[PET-OMAD-S (machine-learned potential)] ZrSiC2(11-20) (space group No. 156), 8.3 Å film: surface energy per unit area = 1.17 J m⁻²
[GGA-PBEsol] ordered K2Se0.5Te0.5(11-20) (space group No. 166), 11.1 Å film: surface energy per unit area = 0.23 J m⁻²
[GGA-PBEsol] TiNbGe2Si2(100) (space group No. 5), 8.5 Å film: surface energy per unit area = 1.92 J m⁻²
[DFT-LDA] ScNbSi4(010) (space group No. 38), 7.3 Å film (remark: doubtful: it includes the strain energy of another functional's geometry): surface energy per unit area = 2.05 J m⁻²
[GGA-PBEsol] AgCu2AuSn2(100) (space group No. 107), 8.2 Å film: surface energy per unit area = 0.94 J m⁻²
[PET-OMat-S (machine-learned potential)] LaFeSi(100) (space group No. 129), 12.1 Å film: surface energy per unit area = 1.21 J m⁻²
[r²SCAN+rVV10] MoAl5(10-10) (space group No. 182), 12.8 Å film (remark: doubtful: it includes the strain energy of another functional's geometry): surface energy per unit area = 2.26 J m⁻²
[PET-OMat-S (machine-learned potential)] In4GaAs2Sb3(11-20) (space group No. 160), 4.5 Å film: surface energy per unit area = 0.28 J m⁻²
[r²SCAN] In(001) (space group No. 139), 9.1 Å film (remark: doubtful: the k-mesh, or the interpolation on it, may be too coarse): surface energy per unit area = 0.43 J m⁻²; vs experimental value: In (I4/mmm): mean surface energy 0.6 J/m²
[GGA-PBE] Ni3Sn(0001) (space group No. 194), 10.6 Å film: surface energy per unit area = 1.36 J m⁻²
[RPBE] monoclinic GaAlO3(100), 11.5 Å film (remark: doubtful: it includes the strain energy of another functional's geometry): surface energy per unit area = 0.57 J m⁻²
[PET-OMAD-S+D3(BJ) (machine-learned potential)] beta-CuCl(10-10), 13.2 Å film (remark: doubtful: the cells may differ in a second way, such as a distortion that only some of them made, so their differences needn't come from the stated change): surface energy per unit area = 0.13 J m⁻²
[DFT-LDA] Pb2CdS2Se(10-10) (space group No. 164), 3.6 Å film (remark: doubtful: it includes the strain energy of another functional's geometry): surface energy per unit area = 0.65 J m⁻²
[r²SCAN] vacancy-ordered double perovskite Cs2WCl6(110) (space group No. 225), 3.6 Å film: surface energy per unit area = 0.15 J m⁻²
[SevenNet-l3i5 (machine-learned potential)] ordered PbS0.5Se0.5(100) (space group No. 129), 8.6 Å film: surface energy per unit area = 0.20 J m⁻²
[AM05] MgLiSn(110) (space group No. 216), 6.7 Å film: surface energy per unit area = 0.56 J m⁻²
[r²SCAN] InN(10-10), 6.1 Å film: surface energy per unit area = 1.34 J m⁻²
[GGA-PBEsol] wurtzite InP(10-10), 7.2 Å film: surface energy per unit area = 0.58 J m⁻²; vs experimental value: InP (F-43m): surface energy 0.86 J/m² ((110) face, fracture surface energy)
[PET-OMat-S (machine-learned potential)] scheelite ZrGeO4(001), 7.9 Å film: surface energy per unit area = 0.84 J m⁻²
[GGA-PBE] LiGe(001) (space group No. 141), 17.1 Å film (remark: doubtful: it includes the strain energy of another functional's geometry): surface energy per unit area = 0.43 J m⁻²
[GGA-PBE] rock-salt AgBr(001) (space group No. 225), 8.8 Å film: surface energy per unit area = 0.12 J m⁻²
[GGA-PBEsol] Ba2PbAs2(100) (space group No. 36), 8.9 Å film: surface energy per unit area = 0.57 J m⁻²
[PET-OMat-S (machine-learned potential)] AlB4As5 (space group R3m), (11-20) surface, 7.0 Å film: surface energy per unit area = 0.93 J m⁻²
[DFT-LDA] Ga2AlSb3(11-20) (space group No. 156), 8.8 Å film (remark: doubtful: it includes the strain energy of another functional's geometry): surface energy per unit area = 0.67 J m⁻²